DFT results

LAK predicts that AgAu [P4/nmm] (lattice fixed to that of AgIn) (remark: doubtful) has a mean Fermi velocity of 10.73 10⁵ m/s.